Simulation summary

a normally bonded Si-Si pair close to the interface in SiO₂-on-Si(001) model 3 (1.6 Å into the Si from interface 1, total charge 0, reaction: Si-Si + H2O → Si-OH + H-Si) was studied in r2SCAN+rVV10 (remark: one path at one site in one model; may include a change elsewhere in the stack; not checked against measurements), where its forward reaction barrier equals 2.95 eV, its reverse barrier equals 3.21 eV and its reaction energy, ΔE equals -0.26 eV.

a C dangling bond (backed by three Si, a C adatom on the hollow site) near the interface of SiO2 on the polar faces of 4H-SiC (model 4) (0.5 Å into the amorphous SiO2 from interface 1, the Si face, (0001), of 4H-SiC against SiO2, total charge 0, reaction: C• + H2 → C-H + H) was studied in r2SCAN+rVV10 (remark: one path at one site in one model; the released atom ends up bonded, not free; the same calculation in HSE06 missed its lab check), where its forward reaction barrier equals 0.44 eV, its reverse barrier equals 2.64 eV and its reaction energy, ΔE equals -2.21 eV.